{"formula": "cobalt (Co)", "sg": "P6_3/mmc", "case": "self-supporting film (orientation (11-20), thickness 1.1 nm), 9-atomic-layer-thick film", "xc": "DFT (PBEsol)", "relaxed interlayer distance between layers 1 and 2 from the top [Å]": 1.096, "relaxed interlayer distance between layers 2 and 3 from the top [Å]": 1.272, "relaxed interlayer distance between layers 3 and 4 from the top [Å]": 1.225}